compound	symmetry	case	functional	remark	total magnetic moment per cell [μ_B]	maximum atom-resolved spin moment [μ_B]
In6AlPAs6	#1	neutral interstitial phosphorus, 28-atom host supercell	PBEsol	doubtful: the moment doesn't fit the electron count, so bands are partly filled on this k-mesh	0.890	0.220